DFT results

At the r2SCAN level, orthorhombic Ag2CaZn [Pnma] shows a V/N of 20.4 Å^3/atom.
According to r2SCAN, hexagonal Be2Ni3Y [P6/mmm] has a 450 nm reflectance of 44 %, a 550 nm reflectance of 63 %, a 633 nm reflectance of 73 % and a 650 nm reflectance of 73 %.